First-principles data

Calculations on the (11-20) surface of RaCd2P2 (space group P-3m1) (11.0 Å film) with PBEsol yield a surface energy of 0.63 J/m2. Calculations on the (110) surface plane of GaMgPd2 (space group Fm-3m) (8.7 Å film) with LDA yield a density of states within about 0.2 eV of the Fermi level of 0.427 states/eV per atom. Calculations on Ni substituting for Li in Li2O (space group Fm-3m) (1 in 32) with r2SCAN yield a lattice constant a of 4.593 Å, a mean distance from the doped site to its 4 nearest neighbours of 2.075 Å and a change in volume per atom of 1.298 %. Calculations on strontium on the sodium site in CoCs2F6Na (space group R-3m) (1 in 4) with r2SCAN yield a lattice constant a of 6.285 Å, a lattice constant c of 30.69 Å, a mean distance from the doped site to its 6 nearest neighbours of 2.380 Å and a change in volume per atom of 3.184 %. With r2SCAN, we obtain for a neutral gallium-on-aluminum antisite in AlGa4Pd (space group I4/mcm) (24-atom cell) a mean outward shift of the defect site's first shell of neighbours of 0.015 Å and a largest shift of a host atom of 0.016 Å. With r2SCAN, we obtain for a neutral aluminum vacancy (next to 6 Al, 4 Cu and 1 Pt) in Al9Cu2Ni2Pt2 (space group P-3m1) (45-atom cell) a density of states within about 0.4 eV of the Fermi level of 0.227 states/eV per atom. With mBEEF, we obtain for rhodium on the germanium site (site 1 of 3) in triclinic CaGe2O5 (1 in 8) a net spin moment of the cell of 1 μB and a largest spin moment on one atom of 0.549 μB. With MACE-MPA-0 (machine-learned potential), we obtain for Ag substituting for Pd (site 2 of 3) in Y2Pd4CuGa3 (space group C222) (1 in 12) a substitution energy of 1.13 eV. Calculations on a neutral Ni vacancy (site 1 of 2) in FePdNi6 (space group P-6m2) (24-atom cell) with HSE06 (remark: doubtful: the cells may be in different spin or electronic states, so their differences needn't come from the stated change) yield a density of states within about 0.4 eV of the Fermi level of 0.270 states/eV per atom, a spin polarisation near the Fermi level of -28.15 % and a net spin moment of the cell of 25.35 μB. Calculations on Ta substituting for Ti in TiNbAlC (space group P-3m1) (1 in 8) with r2SCAN yield a lattice constant a of 3.084 Å, a lattice constant c of 13.83 Å, a mean distance from the doped site to its 3 nearest neighbours of 2.141 Å and a change in volume per atom of 0.146 %. Calculations on the (100) surface plane of ordered In0.4Ga0.6As0.4Sb0.6 (space group Imm2) (6.5 Å film) with r2SCAN yield a surface energy of 0.57 J/m2. With r2SCAN+rVV10, we obtain for a neutral Te vacancy (site 3 of 3) in NbW3S5Te3 (space group P3m1) (36-atom cell, from the pure elements) a formation energy of 1.28 eV. Calculations on Sc4SiZn3 (space group R-3m) with r2SCAN yield a density of states within about 0.2 eV of the Fermi level of 0.630 states/eV per atom. Calculations on CeTeF (space group P4/nmm) with MS-B86bl yield a net magnetic moment of 0.33 μB/atom. Calculations on Hf3Pd4 (space group R-3) with SG4 yield a density of states within about 0.4 eV of the Fermi level of 0.644 states/eV per atom. With MACE-MPA-0 (machine-learned potential), we obtain for the (100) surface plane of Al4Ca (space group I4/mmm) (4.3 Å film) a surface energy of 0.85 J/m2.